Simulation summary

Task: estimate the r²SCAN result for MgScCuSn (F-43m, No. 216) (remark: doubtful).
Answer: density of states within about 0.2 eV of the Fermi energy 0.370 states/eV per atom and average Fermi velocity 4.852 10⁵ m/s

Task: estimate the HSE06 result for CaLa2Te3 (P-3m1).
Answer: density of states within about 0.2 eV of the Fermi energy 0.336 states/eV per atom, Hill shear modulus 25.07 GPa, Hill Young's modulus EH 64.51 GPa, second-order elastic constant C11 81.30 GPa, second-order elastic constant C12 28.87 GPa and second-order elastic constant C13 40.55 GPa

Task: estimate the HSE12 result for RuRhPtAl3 (Amm2, No. 38).
Answer: density of states within about 0.2 eV of the Fermi energy 0.138 states/eV per atom

Q: What does PBEsol give for Nb4Ni (Fmmm, No. 69) (at a pressure of 8 GPa)?
A: The density of states within about 0.2 eV of the Fermi energy is 0.923 states/eV per atom.

Q: What does r2SCAN+D3(BJ) give for infinite-layer SrCuO2 (P4/mmm) (+2.25% uniaxial strain along [100])?
A: The density of states within about 0.2 eV of the Fermi energy is 0.177 states/eV per atom and the average Fermi velocity is 6.834 10⁵ m/s.

Q: What does r2SCAN+rVV10 give for Cu3Ge (I4/mmm)?
A: The density of states within about 0.2 eV of the Fermi energy is 0.243 states/eV per atom, the average Fermi velocity is 9.031 10⁵ m/s and the energy per atom referenced to the Pm-3m structure is 0.17 meV per atom.

Q: What does HSE06 give for MgHfPd2 (Fm-3m, No. 225) (biaxial ε∥ = +1%, (111) plane)?
A: The density of states within about 0.2 eV of the Fermi energy is 0.453 states/eV per atom, the average Fermi velocity is 7.651 10⁵ m/s, the total energy per atom referenced to zero strain is 2.045 meV per atom and the mean biaxial stress (tension positive) is 1.883 GPa.

Q: What does HSE06 give for Zr2SnSe3Te3 (P3m1, No. 156) (constrained to the Zr2TiSe3Te3 lattice)?
A: The density of states within about 0.2 eV of the Fermi energy is 0.205 states/eV per atom.

Q: What does HSE06 give for Mo3GeSi2 (P4/mmm, No. 123) (constrained to the Ru3GeSi2 lattice)?
A: The density of states within about 0.2 eV of the Fermi energy is 0.767 states/eV per atom.

Task: estimate the r²SCAN result for Cu3Ni (P63/mmc, No. 194).
Answer: density of states within about 0.2 eV of the Fermi energy 0.456 states/eV per atom

Task: estimate the HSE06 result for WMoRu5Ir (Amm2, No. 38).
Answer: density of states within about 0.2 eV of the Fermi energy 0.604 states/eV per atom

Task: estimate the SCAN+rVV10 result for NiAuSn (I4/mmm) (-0.75% uniaxial strain along [100]).
Answer: density of states within about 0.2 eV of the Fermi energy 0.657 states/eV per atom